First-principles data

According to r2SCAN, an O atom (bonded to 2 In and 1 Zn; 2.54 Å from the defect) at interstitial H (charge -1; as H on metal; nearest metals Zn at 1.6 Å, In at 1.9 Å, Zn at 2.7 Å, Zn at 3.0 Å and Zn at 3.1 Å) in amorphous In-Zn-O with In:Zn = 1:3 (remark: such values missed their lab check; a learned potential made the glass; usually not the lowest form at this charge) has a NQCC C_Q for ¹⁷O of 5.09 MHz and an electric field gradient asymmetry parameter of 0.48.
At the HSE06 on r²SCAN geometries level, an O atom (bonded to 4 In; 3.15 Å from the defect) at an O vacancy (charge 0; the missing O was bonded to 3 In; nearest metals In at 1.7 Å, In at 2.1 Å, In at 3.4 Å, In at 3.6 Å and In at 3.8 Å) in amorphous In-Zn oxide (In:Zn = 2:1) (remark: such values missed their lab check; a learned potential made the glass; it may ionize in a larger cell) shows a NQCC C_Q for ¹⁷O of 3.41 MHz.
At the r2SCAN level, an O atom (bonded to 3 Ga; 3.52 Å from the defect) at an O vacancy holding two H (charge +2; as one H on metal and a hydroxyl; the missing O was bonded to 3 Ga; nearest metals Ga at 1.9 Å, Ga at 2.3 Å, Ga at 2.5 Å, Ga at 2.7 Å and Ga at 2.9 Å) in Ga2O3 (amorphous) (remark: such values missed their lab check; a learned potential made the glass) shows a NQCC C_Q for ¹⁷O of 4.70 MHz and an electric field gradient asymmetry parameter of 0.31.
At the LAK on r²SCAN geometries level, an O atom (bonded to 1 In, 1 Ga and 1 Zn; 2.51 Å from the defect) at an O vacancy (charge +2; the missing O was bonded to 1 In, 1 Ga and 1 Zn; nearest metals Zn at 1.9 Å, In at 2.2 Å, Zn at 2.5 Å, Ga at 3.1 Å and Zn at 3.4 Å) in amorphous InGaZnO4 cooled from the melt at 270 K/ps (remark: such values missed their lab check; a learned potential made the glass; includes a lasting rearrangement of the glass) shows a NQCC C_Q for ¹⁷O of 4.91 MHz.
At the LAK on r²SCAN geometries level, an O atom (bonded to 1 In and 2 Ga at 1.85 to 2.14 Å) in amorphous In-Ga-O with In:Ga = 1:5 (defect-free, quenched sample 3) (remark: such values missed their lab check; a learned potential made the glass) shows a NQCC C_Q for ¹⁷O of 5.08 MHz.
At the r2SCAN level, an O atom (bonded to 3 In and 1 Ga; 3.30 Å from the defect) at an O vacancy holding two H (charge +2; as one H on metal and a hydroxyl; the missing O was bonded to 3 In and 1 Ga; nearest metals In at 2.1 Å, Ga at 2.2 Å, In at 2.2 Å, In at 2.5 Å and In at 3.4 Å) in amorphous In-Ga oxide (In:Ga = 3:1) (remark: such values missed their lab check; a learned potential made the glass) shows a NQCC C_Q for ¹⁷O of -3.16 MHz and an electric field gradient asymmetry parameter of 0.78.
According to LAK on r²SCAN geometries, an O atom (bonded to 2 In and 2 Zn at 1.95 to 2.20 Å) in amorphous In-Ga-Zn oxide (In:Ga:Zn = 2:1:3) (defect-free, quenched sample 6) (remark: such values missed their lab check; a learned potential made the glass) has a NQCC C_Q for ¹⁷O of 1.53 MHz.
According to r2SCAN, an O atom (bonded to 1 Ga and 3 Zn; 2.71 Å from the defect) at an O vacancy holding one H (charge +1; as H on metal; the missing O was bonded to 4 Zn; nearest metals Zn at 1.9 Å, Zn at 2.0 Å, Zn at 2.0 Å, Zn at 2.4 Å and Zn at 3.1 Å) in amorphous Ga-Zn-O with Ga:Zn = 1:5 (remark: such values missed their lab check; a learned potential made the glass) has a NQCC C_Q for ¹⁷O of 2.36 MHz and an electric field gradient asymmetry parameter of 0.52.
According to r2SCAN, an O atom (bonded to 2 In and 1 Ga; to 2 In and 2 Ga without the defect; 3.73 Å from the defect) at interstitial H (charge -1; as a hydroxyl; nearest metals Ga at 2.3 Å, Ga at 2.5 Å, In at 2.6 Å, In at 3.1 Å and In at 3.2 Å) in In-Ga-Zn oxide (amorphous, 3:2:1 metal atomic ratio) (remark: such values missed their lab check; a learned potential made the glass; metals trap two of the electrons, and in HSE06 such forms are almost never as stable as charge +1; includes a lasting rearrangement of the glass) has a NQCC C_Q for ¹⁷O of 1.95 MHz and an electric field gradient asymmetry parameter of 0.80.
At the HSE06 on r²SCAN geometries level, an O atom (bonded to 3 Ga; 2.85 Å from the defect) at interstitial H (charge -1; as H on metal; nearest metals Ga at 1.5 Å, Ga at 2.6 Å, Ga at 2.6 Å, In at 2.9 Å and Zn at 3.2 Å) in In-Ga-Zn oxide (amorphous, 1:4:1 metal atomic ratio) (remark: such values missed their lab check; a learned potential made the glass; usually not the lowest form at this charge; includes a lasting rearrangement of the glass; the sign means little, as η is near 1) shows a NQCC C_Q for ¹⁷O of 5.00 MHz.
At the r2SCAN level, an O atom (bonded to 2 Ga and 1 Zn; 3.09 Å from the defect) at an O vacancy (charge +2; the missing O was bonded to 1 In and 2 Ga; nearest metals Ga at 2.0 Å, In at 2.0 Å, Ga at 3.0 Å, Ga at 3.1 Å and Ga at 3.5 Å) in In-Ga-Zn oxide (amorphous, 2:3:1 metal atomic ratio) (remark: such values missed their lab check; a learned potential made the glass) shows a NQCC C_Q for ¹⁷O of 5.39 MHz and an electric field gradient asymmetry parameter of 0.30.
At the HSE06 on r²SCAN geometries level, an O atom (bonded to 2 In and 1 Ga; 2.57 Å from the defect) at interstitial H (charge -1; as H on metal; nearest metals In at 1.9 Å, In at 2.0 Å, Zn at 2.5 Å, In at 3.0 Å and In at 3.6 Å) in amorphous In-Ga-Zn oxide (In:Ga:Zn = 10:1:1) (remark: such values missed their lab check; a learned potential made the glass; usually not the lowest form at this charge) shows a NQCC C_Q for ¹⁷O of 4.93 MHz.
According to LAK on r²SCAN geometries, an O atom (bonded to 2 In and 2 Ga; 2.44 Å from the defect) at an O vacancy with one H 2.8 Å away (charge -1; as H on metal; the missing O was bonded to 2 In and 2 Ga; the metals nearest to the vacant site are In at 1.8 Å, Ga at 1.9 Å, In at 2.2 Å, Ga at 2.5 Å and Ga at 3.6 Å) in amorphous In-Ga-O with In:Ga = 2:1 (remark: such values missed their lab check; a learned potential made the glass; metals trap two of the electrons, and in HSE06 such forms are almost never as stable as charge +1; includes a lasting rearrangement of the glass) has a NQCC C_Q for ¹⁷O of -2.87 MHz.
At the HSE06 on r²SCAN geometries level, an O atom (bonded to 2 In, 1 Ga and 1 Zn; 3.35 Å from the defect) at an O vacancy holding one H (charge -1; as H on metal; the missing O was bonded to 3 In and 1 Zn; nearest metals In at 1.6 Å, In at 2.0 Å, Zn at 2.1 Å, In at 2.7 Å and In at 3.4 Å) in In-Ga-Zn oxide (amorphous, 5:1:3 metal atomic ratio) (remark: such values missed their lab check; a learned potential made the glass; it may ionize in a larger cell; metals trap two of the electrons, and in HSE06 such forms are almost never as stable as charge +1) shows a NQCC C_Q for ¹⁷O of -3.09 MHz.
At the LAK on r²SCAN geometries level, an O atom (bonded to 1 In and 2 Ga; 2.55 Å from the defect) at an O vacancy with one H 3.6 Å away (charge -1; as H on metal; the missing O was bonded to 3 In; the metals nearest to the vacant site are Ga at 1.7 Å, In at 1.7 Å, In at 2.3 Å, In at 3.1 Å and In at 3.1 Å) in In-Ga-Zn oxide (amorphous, 3:1:1 metal atomic ratio) (remark: such values missed their lab check; a learned potential made the glass; it may ionize in a larger cell; metals trap two of the electrons, and in HSE06 such forms are almost never as stable as charge +1) shows a NQCC C_Q for ¹⁷O of 4.68 MHz.
According to r2SCAN, an O atom (bonded to 1 Ga and 3 Zn; 2.72 Å from the defect) at an O vacancy with one H 3.8 Å away (charge -1; as H on metal; the missing O was bonded to 1 In, 1 Ga and 2 Zn; the metals nearest to the vacant site are Zn at 1.6 Å, In at 1.6 Å, Zn at 2.1 Å, Zn at 2.4 Å and Ga at 2.9 Å) in amorphous In-Ga-Zn oxide (In:Ga:Zn = 1:1:4) (remark: such values missed their lab check; a learned potential made the glass; it may ionize in a larger cell; metals trap two of the electrons, and in HSE06 such forms are almost never as stable as charge +1) has a NQCC C_Q for ¹⁷O of -2.61 MHz and an electric field gradient asymmetry parameter of 0.63.
At the LAK on r²SCAN geometries level, an O atom (bonded to 1 In and 3 Ga; 2.91 Å from the defect) at an O vacancy holding one H (charge -1; as H on metal; the missing O was bonded to 2 In and 2 Ga; nearest metals Ga at 2.3 Å, In at 2.3 Å, Ga at 2.5 Å, In at 2.7 Å and Ga at 2.8 Å) in amorphous In-Ga-O with In:Ga = 1:1 (remark: such values missed their lab check; a learned potential made the glass; it may ionize in a larger cell; metals trap two of the electrons, and in HSE06 such forms are almost never as stable as charge +1) shows a NQCC C_Q for ¹⁷O of 2.00 MHz.
According to r2SCAN, an O atom (neighbours Ga at 1.83 Å (which has 4 O), Zn at 1.95 Å (4 O), In at 2.08 Å (6 O); 1.52 Å from the defect) at an O vacancy (charge +2; the missing O was bonded to 2 In and 1 Ga; nearest metals Ga at 2.2 Å, In at 2.3 Å, In at 2.4 Å, Zn at 3.0 Å and In at 3.0 Å) in In-Ga-Zn oxide (amorphous, 4:1:1 metal atomic ratio) (remark: such values missed their lab check; a learned potential made the glass; includes a lasting rearrangement of the glass) has a NQCC C_Q for ¹⁷O of 4.63 MHz and an electric field gradient asymmetry parameter of 0.33.
According to LAK on r²SCAN geometries, an O atom (bonded to 2 In and 1 Zn at 1.96 to 2.11 Å) in In-Ga-Zn oxide (amorphous, 5:1:6 metal atomic ratio) (defect-free, quenched sample 7) (remark: such values missed their lab check; a learned potential made the glass; the sign means little, as η is near 1) has a NQCC C_Q for ¹⁷O of -4.70 MHz.
According to LAK on r²SCAN geometries, an O atom (bonded to 1 In and 3 Zn at 1.97 to 2.05 Å) in amorphous In-Zn-O with In:Zn = 1:2 (defect-free, quenched sample 5) (remark: such values missed their lab check; a learned potential made the glass) has a NQCC C_Q for ¹⁷O of -3.05 MHz.
According to HSE06 on r²SCAN geometries, an O atom (bonded to 4 Zn; 3.06 Å from the defect) (the lower in coupling of 2 such) at an O vacancy holding one H (charge -1; as H on metal; the missing O was bonded to 2 In and 2 Zn; nearest metals Zn at 1.8 Å, Zn at 2.0 Å, In at 2.3 Å, In at 2.7 Å and Zn at 3.4 Å) in amorphous In-Zn-O with In:Zn = 1:5 (remark: such values missed their lab check; a learned potential made the glass; it may ionize in a larger cell; metals trap two of the electrons, and in HSE06 such forms are almost never as stable as charge +1) has a NQCC C_Q for ¹⁷O of -2.15 MHz.
At the HSE06 on r²SCAN geometries level, an O atom (bonded to 4 Zn; 3.01 Å from the defect) at interstitial H (charge -1; as H on metal; nearest metals Zn at 1.7 Å, Zn at 1.8 Å, Zn at 2.8 Å, Zn at 3.1 Å and In at 3.5 Å) in amorphous In-Zn-O with In:Zn = 1:1 (remark: such values missed their lab check; a learned potential made the glass; usually not the lowest form at this charge) shows a NQCC C_Q for ¹⁷O of 2.66 MHz.
According to r2SCAN, an O atom (bonded to 4 In; 3.54 Å from the defect) at an O vacancy (charge +2; the missing O was bonded to 4 In; nearest metals In at 2.3 Å, In at 2.7 Å, In at 2.7 Å, In at 2.9 Å and In at 3.5 Å) in amorphous In-Zn-O with In:Zn = 5:1 (remark: such values missed their lab check; a learned potential made the glass; includes a lasting rearrangement of the glass) has a NQCC C_Q for ¹⁷O of -1.53 MHz and an electric field gradient asymmetry parameter of 0.56.
At the r²SCAN with semicore states level, an O atom (bonded to 2 In and 2 Ga at 1.94 to 2.11 Å) in In-Ga-Zn oxide (amorphous, 1:2:1 metal atomic ratio) (defect-free, quenched sample 8) (remark: such values missed their lab check; a learned potential made the glass) shows a NQCC C_Q for ¹⁷O of -1.31 MHz.